Computed values

Within r²SCAN, tetragonal strontium zirconium oxide (Sr4Zr3O10) (I4/mmm) (remark: has imaginary modes; without LO-TO splitting) is found to have a highest optical phonon frequency at Γ of 762 1/cm.
KClO3 phase II (R3m) was studied in r²SCAN, where its average on-site force constant of K equals 30 N/m, its average on-site force constant of Cl equals 805 N/m and its average on-site force constant of O equals 267 N/m.
The Al 2p core level of hexagonal aluminum hafnium nitride (AlHf4N3) (P63/mmc) (reference: aluminium, in space group 225) was studied in r²SCAN, where its binding energy below the Fermi energy equals 72.28 eV, its core-level shift equals -0.42 eV, its initial-state term of the binding energy shift ΔEB equals -0.64 eV and its core-level shift due to final-state effects equals 0.22 eV.
Within r²SCAN, zircon-type VTbO4 is found to have a ν of the strongest IR band of 794 1/cm, an intensity of the strongest infrared line of 2803 km/mol, an IR intensity summed over all modes of 5608 km/mol and a highest polar LO phonon frequency of 968 1/cm.
fluorite-type BaCl2 was studied in r²SCAN+rVV10 and r²SCAN, where its electron Fröhlich parameter αe equals 4.65, its polaron binding energy for electrons equals 130 meV, its polaronic electron mass equals 3.1 mₑ, its hole Fröhlich coupling constant equals 6.32 and its effective longitudinal optical phonon frequency equals 26 meV.
cubic yttrium silver selenide (Y5AgSe8) (F-43m) was studied in r²SCAN+rVV10 and r²SCAN, where its largest longitudinal component of the piezoelectric stress tensor in any direction equals 0.02 C m⁻², its effective d33 along the optimum direction equals 0.5 pC/N, its maximum shear piezoelectric charge constant equals 0.9 pC/N, its magnitude of the hydrostatic piezoelectric coefficient dh equals 0.0 pC/N, its maximum longitudinal piezoelectric voltage coefficient g33* equals 5.2 mV m/N and its maximum piezoelectric coupling k² for the thickness mode equals 0.0 %.
Sr2Cu(PO4)2 (C2/m) was studied in r²SCAN (remark: without LO-TO splitting), where its highest optical phonon frequency at Γ equals 1128 1/cm.
Within r²SCAN, monoclinic strontium magnesium gallium nitride (SrMg2Ga2N4) (Cm) is found to have a highest thickness-shear piezoelectric coupling K² of 4.1 %, a max. e31,f (clamped film) of 0.65 C m⁻² and a highest piezoelectric harvester figure of merit of 2.9 GPa.